Computed values

Crystal & Case & Theory & Result \\
\hline
β-Si3N4(0001) with 6.0 NH2 and 6.0 NH per nm² & etch step (*N)2(*NH)SnF + HF(g) → (*N)2SnF2···*NH2 (HF adding across the Sn-N back bond (to *NH); Sn in place of the reacting Si atom), 1.50 nm² cell & r2SCAN+rVV10 & ΔE$_{ZPE}$ of adsorption into the pre-reaction state 0.05 eV; ΔZPE of reaction, from isolated reactants to product 0.14 eV \\
H-covered Si(001)-2×1 with rebonded SB steps & reaction SiHCl(g) + H* → SiH2Cl* (insertion in a surface bond) at a surface Si atom that is rebonded to a step, 4.73 nm² supercell & r2SCAN+rVV10 & ZPE(adsorbed state before reaction) − ZPE(separated reactants) 0.08 eV \\